{"compound": "B2 TiOs", "space_group": "Pm3̄m", "system": "neutral Os vacancy (V_Os), 32-atom cell, Os-rich", "method": "PET-MAD-S 1.6 (machine-learned potential)", "defect formation energy [eV]": 2.5}
{"compound": "MoP", "space_group": "P3m1", "system": "neutral Mo vacancy, 36-atom cell, P-rich", "method": "PET-OMat-S (machine-learned potential)", "defect formation energy [eV]": 1.1}
{"compound": "wurtzite aluminum nitride", "space_group": "P6₃mc", "system": "neutral Al vacancy (V_Al), under +1% of biaxial strain in the (0001) plane, 36-atom cell, Al-rich", "method": "AM05", "remark": "doubtful: it includes the strain energy of another functional's geometry", "defect formation energy [eV]": 9.5}
{"compound": "monoclinic In₄Ga₂P₃As₃", "space_group": "Cm", "system": "neutral Ga-on-In antisite defect (Ga_In) (site 3 of 4), 36-atom cell, from the pure elements", "method": "LDA", "remark": "doubtful: it includes the strain energy of another functional's geometry", "defect formation energy [eV]": -0.2}